Formula & Space group & System & Functional & Remark & Result & measured \\
\hline
tetragonal calcium titanium oxide & I4/mcm & - & DFT-HSE06 & - & computed minimum direct band gap 3.837 eV & CaTiO3 (orthorhombic perovskite, Pnma): smallest direct gap = 3.5 eV (Gamma-Gamma, approximate) \\
MgHgGe$_2$As$_4$ & I-4 & - & DFT-r2SCAN & - & computed minimum direct band gap 0.306 eV & - \\
KAg$_2$PCl$_6$ & R3 & +2% biaxial strain in the (0001) plane & DFT-HSE06 & - & computed minimum direct band gap 3.922 eV; strain energy per atom 0.491 meV atom⁻¹; mean biaxial stress (tension positive) 0.157 GPa & - \\
Mg$_3$ZnO$_4$ & Pmmm & +2% biaxial strain in the (100) plane, other dimensions held & rSCAN & - & computed minimum direct band gap 3.968 eV & - \\
CCl$_3$F$_3$Si & C2/m & - & DFT-r2SCAN & - & computed minimum direct band gap 6.872 eV & - \\
La$_2$ZnPtO$_6$ & R-3 & - & DD-RSH-CAM & - & computed minimum direct band gap 4.418 eV & - \\
reidite (zirconium orthosilicate) & I4$_1$/a & - & MGGAC & - & computed minimum direct band gap 5.047 eV & - \\
C17H22B10 & P-1 & at 1 GPa & HSE06+D3(BJ) & - & computed minimum direct band gap 2.676 eV & - \\
Hg$_2$Zn$_5$Se$_7$ & I-4m2 & - & DFT-PBEsol & - & computed minimum direct band gap 0.226 eV & - \\
C$_4$H$_{12}$Br$_6$O$_4$Ta$_2$ & P-1 & -3% biaxial strain in the (001) plane & DD-RSH-CAM & - & computed minimum direct band gap 5.019 eV & - \\
Cu2GaAlSe4 & Aem2 & - & DFT-HSE06 & - & computed minimum direct band gap 0.870 eV & - \\
Ga$_4$Al$_3$PAs$_6$ & R3m & - & SCAN & - & computed minimum direct band gap 1.161 eV & - \\
SrCaZr$_3$O$_8$ & Cm & - & DFT-PBEsol & - & computed minimum direct band gap 3.998 eV & - \\
Ba$_2$SBr$_2$ & R-3m & on the lattice of Pb2SBr2 & r2SCAN+rVV10 & - & computed minimum direct band gap 3.296 eV & - \\
Pb2SeBr2 & R-3m & -3.6% uniaxial strain along [1-100] & HLE17 & - & computed minimum direct band gap 2.273 eV & - \\
MgRh$_2$S$_4$ & Fd-3m & on the lattice of MnRh2S4 & evGW0@r2SCAN & - & computed minimum direct band gap 1.644 eV & - \\
alpha-CF4 & C2/c & at 2 GPa & SOGGA & - & computed minimum direct band gap 9.767 eV & - \\
CsNa2As & Fm-3m & - & r2SCAN0 & - & computed minimum direct band gap 2.324 eV & - \\
TiSnPtSe6 & R3 & on the lattice of TiSnPtS6 & HSE06+D3(BJ) & - & computed minimum direct band gap 1.072 eV & - \\
AgCuCl$_6$ & R-3 & at 1.5 GPa & DFT-HSE06 & doubtful & computed minimum direct band gap 0.587 eV & - \\
cadmium(II) bromide (CdBr$_2$) & - & 2D slab, on the lattice of CdCl2 & HSE06@PBE & - & computed minimum direct band gap 4.421 eV & - \\
Na2Se5 & C2/m & - & DFT-HSE06 & - & computed minimum direct band gap 1.610 eV; median photon energy of the optical transitions 3.555 eV & - \\
Li$_2$PdBr$_6$ & R-3 & - & BEEF-vdW & - & computed minimum direct band gap 1.222 eV & - \\
C26H12F2N2O4 & P21/c & - & HSE06+D3 & - & computed minimum direct band gap 2.530 eV & - \\